Computed values

CdHg5Se6 [P31m] | vdW-DF2 | energy of mixing ΔE_mix (reference states: CdSe and HgSe, both in space group P63mc): -2.715 meV/atom